Computed values

crystal	space group	system	functional	DOS within ~0.4 eV of E_F [states/eV per atom]
BiPd3Ca2	R-3m	Sr incorporated on the Ca sublattice, Sr doping level: 25%	PBEsol	0.453